DFT results

formula, symmetry, system, method, surface formation energy [J/m2]
ordered PbS0.8Se0.2, C2/m, "(100) slab, film 6.2 angstroms in thickness", MACE-MPA-0 (machine-learned potential), 0.37